Simulation summary

According to r2SCAN+D3(BJ)-ATM, ordered KCuSe₀.₂₅S₀.₇₅ (space group Imm2) ((010)-plane biaxial strain: +1.2%) has a calculated band-gap energy of 0.65 eV. According to r2SCAN meta-GGA, the strontium tin carbide SrSnC (space group P4/nmm) has a mass per unit volume of 5.210 g/cm³, a ⟨d_NN⟩ of 2.266 Å, an a-axis lattice constant of 4.070 Å, a c-axis length of 8.403 Å and an avg. 1NN shell distance (C site) of 2.034 Å. According to optB88-vdW, the tantalum tungsten molybdenum arsenide TaW₂MoAs₄ (space group Pmm2) has an electronic density of states near the Fermi level (within about 0.2 eV) of 0.560 states/eV per atom. According to r2SCAN meta-GGA, ScBi₂S₄Br (space group C2/m) (remark: without LO-TO splitting) has an ω_max(Γ) of 298 cm^-1. At the HSE06 hybrid DFT level, TaFeIrZn intermetallic (space group F4̄3m) (remark: doubtful) shows a calculated lowest direct band-gap energy E_dir of 1.179 eV. According to DFT-LDA, LiCu₂VSe₃S (space group Cm) has a formation enthalpy of -0.67 eV atom⁻¹. At the DFT-LDA level, Al5N2PAs2 (space group Cm) (remark: doubtful: it includes the strain energy of another functional's geometry) shows a formation enthalpy of -0.74 eV atom⁻¹. At the PET-OMat-S (machine-learned potential) level, ordered Mg₀.₅Hg₀.₂₅Zn₀.₂₅Se₀.₂₅Te₀.₇₅ (space group Cm) shows a V/N of 32.1 A^3/atom.